Simulation summary

Sc3Cu4Ge4 (space group Immm), (121) surface by r²SCAN => r2SCAN molecular adsorption energy of NH3 -1.25 eV